Calculated properties

According to SevenNet-0 (machine-learned potential), Br1 I1 K2 O6 (R3m) has a cell volume per atom of 18.9 Å³ per atom.
According to SevenNet-l3i5 (machine-learned potential), ZrTi5Ge3 (Amm2) has a cell volume per atom of 17.2 Å³ per atom.
According to PET-OMat-S (machine-learned potential), Ir3 Ti4 (R3̄) has a cell volume per atom of 15.1 Å³ per atom.
At the DFT (r2SCAN) level, Ge2 In3 Mg3 Ni1 (P6̄2m) shows a cell volume per atom of 19.7 Å³ per atom.